First-principles data

| formula | system | functional | total number of gauche linkages in the tails [per cell] | mean count of surface attachment bonds [per molecule] | average O–Ag bond length (molecule–surface) [Å] |
|---|---|---|---|---|---|
| bare Ag(111) substrate | ordered monolayer of the phosphonic acid C11H23O3P (R-PO(OH)2 → RPO3H* + ½ H2, R = undec-10-enyl), 3.47 molecules per nm², 1 per cell | rev-vdW-DF2 | 0 | 3 | 2.40 |